DFT results

r2SCAN gives MoReSe3Te (P3m1) (at 3 GPa) a magnetic moment per atom of 0.16 μB per atom.
PBE+U gives EuLaAu7 (R-3m) a magnetic moment per atom of 0.81 μB per atom.
PBE gives Li5Co9As7 (P-6) a magnetic moment per atom of 0.00 μB per atom.
PBEsol gives Fe3Co2Ni (Cmmm) (-1.5% axial strain in the [100] direction) a magnetic moment per atom of 1.99 μB per atom.
LDA gives MnFe2PdNi2 (Cm) (biaxially strained by +2.4% in the (001) plane) a magnetic moment per atom of 1.58 μB per atom.
PBE predicts that Mn3AlC (Pm-3m) has a magnetic moment per atom of 0.78 μB per atom. Experiment gives Mn3AlC (Pm-3m) a saturation moment per atom of 0.75 μB (cubic perovskite).
LDA (VWN) gives cubic VFeSb (constrained to the NbFeSb lattice) a magnetic moment per atom of 0.00 μB per atom.
HSE06 gives Ni3SeO6 (R3) (biaxially strained by +1% in the (10-10) plane) (remark: not the ground state) a magnetic moment per atom of 0.60 μB per atom.
WC gives cubic GdNiSb a magnetic moment per atom of 2.33 μB per atom.
PBE gives NaMnP (P4/nmm) a magnetic moment per atom of 0.43 μB per atom.
HSE06 gives CdCl2-type cobalt(II) chloride (-1.6% axial strain in the [11-20] direction) a magnetic moment per atom of 1.00 μB per atom.
r2SCAN gives NaSrVO4 (Pnma) a magnetic moment per atom of 0.00 μB per atom.